Al1 Cu1 S1 Te1(110) (Cc)
functional: r2SCAN+rVV10
remark: from the mean of two faces 0.4 eV apart
ionization potential (semilocal DFT): 5.19 eV
χ (semilocal DFT): 3.40 eV

Cd1 Mg1 P4 Si2(110) (I4̄), against: GaP
functional: r2SCAN+rVV10
ionization potential (semilocal DFT): 5.70 eV
χ (semilocal DFT): 4.04 eV

M-type YTaO₄(010), atoms: as cut, against: SiC
functional: r2SCAN meta-GGA
ionization potential (semilocal DFT): 7.73 eV
χ (semilocal DFT): 3.10 eV

P2 S8 Zn3(111) (P4̄n2), atoms: as cut
functional: r2SCAN+rVV10
ionization potential (semilocal DFT): 5.78 eV
χ (semilocal DFT): 3.14 eV

Ag1 Ga5 Se8(102) (P4̄2m)
functional: r2SCAN+rVV10
remark: from the mean of two unlike faces
ionization potential (semilocal DFT): 5.54 eV
χ (semilocal DFT): 4.64 eV

Er1 O6 Sm3(111) (Ia3̄)
functional: r2SCAN meta-GGA
remark: 4f levels left out
ionization potential (semilocal DFT): 6.01 eV
χ (semilocal DFT): 1.91 eV

Be1 Ge2 N4 Zn1(100) (Pc)
functional: r2SCAN+rVV10
remark: from the mean of two faces 0.6 eV apart
ionization potential (semilocal DFT): 6.29 eV
χ (semilocal DFT): 3.23 eV

KNa3WO5 (C2/m), (110) surface
functional: r2SCAN+rVV10
ionization potential (semilocal DFT): 5.46 eV
χ (semilocal DFT): 1.21 eV

Ag(C₅H₅N)(SCN) (P2₁2₁2₁), (101) surface plane, atoms: as cut
functional: r2SCAN+rVV10
ionization potential (semilocal DFT): 5.09 eV
χ (semilocal DFT): 2.52 eV

BiO2 (C2/c), (111) surface
functional: r2SCAN+rVV10
remark: a learned potential puts a cut that couldn't be used 0.07 J/m² lower
ionization potential (semilocal DFT): 7.72 eV
χ (semilocal DFT): 5.87 eV

Al1 Li1 Mo2 O8(001) (P1̄), against: CdTe
functional: r2SCAN+rVV10
remark: about 1.6 eV more on a face of like energy
ionization potential (semilocal DFT): 7.77 eV
χ (semilocal DFT): 3.84 eV

ZnAlPSe (Pmn21), (010) surface
functional: r2SCAN+rVV10
ionization potential (semilocal DFT): 5.74 eV
χ (semilocal DFT): 3.38 eV

Mg1 O3 Zr1(112̄0) (R3̄)
functional: r2SCAN+rVV10
ionization potential (semilocal DFT): 7.66 eV
χ (semilocal DFT): 2.59 eV

CdGeO₃ ilmenite(011̄2), against: water
functional: r2SCAN+rVV10
ionization potential (semilocal DFT): 7.04 eV
χ (semilocal DFT): 4.69 eV

Ag3SbSe2S2 (C2), (001) surface, atoms: as cut
functional: r2SCAN+rVV10
ionization potential (semilocal DFT): 4.86 eV
χ (semilocal DFT): 4.34 eV

NaCuTe (P4/nmm), (001) surface
functional: r2SCAN meta-GGA
ionization potential (semilocal DFT): 2.89 eV
χ (semilocal DFT): 1.70 eV

LiGaSe2 (Pna21), (010) surface, atoms: as cut
functional: r2SCAN+rVV10
ionization potential (semilocal DFT): 5.79 eV
χ (semilocal DFT): 3.05 eV

Ca2WO5 (Pnma), (101) surface
functional: r2SCAN+rVV10
remark: the crystal distorts in a learned potential
ionization potential (semilocal DFT): 6.12 eV
χ (semilocal DFT): 2.91 eV

tetragonal BaO₂(001) (I4/mmm), against: CdTe
functional: r2SCAN+rVV10
ionization potential (semilocal DFT): 4.67 eV
χ (semilocal DFT): 2.02 eV

Ag1 Al1 Se4 Sn1(110) (I4̄)
functional: r2SCAN+rVV10
ionization potential (semilocal DFT): 5.92 eV
χ (semilocal DFT): 4.29 eV

MgHg3Te4 (P-43m), (110) surface
functional: r2SCAN+rVV10
ionization potential (semilocal DFT): 5.31 eV
χ (semilocal DFT): 4.94 eV

ε-Ag₂V₄O₁₁(001), against: InP
functional: r2SCAN meta-GGA
remark: from the mean of two faces 0.7 eV apart
ionization potential (semilocal DFT): 6.74 eV
χ (semilocal DFT): 5.68 eV

Cd3 Li2 O4(101̄7) (R3̄m), against: water
functional: r2SCAN meta-GGA
ionization potential (semilocal DFT): 4.77 eV
χ (semilocal DFT): 3.65 eV

As1 Bi1 Se3(210) (Pnma), against: water
functional: r2SCAN+rVV10
ionization potential (semilocal DFT): 5.11 eV
χ (semilocal DFT): 4.51 eV

Bi1 Te2 Tl1(101̄4) (R3̄m)
functional: r2SCAN+rVV10
ionization potential (semilocal DFT): 4.43 eV
χ (semilocal DFT): 4.00 eV

Ba4Ta2O9 (P321), (11-20) surface
functional: r2SCAN meta-GGA
remark: from the mean of two faces 0.3 eV apart; about 2.1 eV more on a face of like energy
ionization potential (semilocal DFT): 3.96 eV
χ (semilocal DFT): -0.67 eV

Mg2 O3 Zn1(110) (Cmc2₁), atoms: as cut
functional: r2SCAN+rVV10
ionization potential (semilocal DFT): 5.71 eV
χ (semilocal DFT): 2.57 eV

Co1 O6 Y3(213̄4) (R3̄), against: CdTe
functional: r2SCAN+rVV10
remark: about 0.6 eV more on a face of like energy
ionization potential (semilocal DFT): 4.37 eV
χ (semilocal DFT): 2.23 eV

Hg3 Mg1 S4(110) (P4̄3m)
functional: r2SCAN+rVV10
ionization potential (semilocal DFT): 6.12 eV
χ (semilocal DFT): 5.35 eV

podlesnoite (BaCa₂(CO₃)₂F₂), (110) surface plane, atoms: as cut
functional: r2SCAN+rVV10
ionization potential (semilocal DFT): 4.14 eV
χ (semilocal DFT): -1.25 eV

Be1 O2 Zn1(100) (Pna2₁)
functional: r2SCAN+rVV10
remark: about 0.5 eV more on a face of like energy
ionization potential (semilocal DFT): 6.71 eV
χ (semilocal DFT): 3.20 eV

CuCdGaS3 (C2221), (310) surface, against: water
functional: r2SCAN+rVV10
ionization potential (semilocal DFT): 5.31 eV
χ (semilocal DFT): 4.32 eV